We ran RPBE//rev-vdW-DF2 on the reaction Mo(PhEt)* → Mo* + PhEt* on Mo(110) precovered with 8.0 O per nm² (1.12 nm² cell, PhEt: ethylbenzene) (remark: only an estimate, as no saddle converged) and found that its activation barrier from the adsorbed reactant is 1.52 eV.
When the reaction Rh(CH2CHCHCH)(Cp)* → Rh(Cp)* + CH2CHCHCH* on Rh(111) is calculated with optB88-vdW//rev-vdW-DF2 (remark: the same calculation in rev-vdW-DF2 missed its lab check), the activation barrier from the adsorbed reactant is 0.20 eV.
We ran r2SCAN+rVV10//rev-vdW-DF2 on the reaction CF3* → CF2* + F* on Ru(0001) (remark: the same calculation in rev-vdW-DF2 missed its lab check) and found that its activation barrier from the adsorbed reactant is 0.12 eV.